Simulation summary

Within PBEsol, Se substituting for S (8-fold site) in RbCu4S3 (P4/mmm) (1 in 12) is found to have an a-axis lattice constant of 3.851 Å, a c of 9.445 Å, an average distance from the dopant site to its 8 nearest neighbors of 2.523 Å and a relative change in volume per atom of 1.112 %.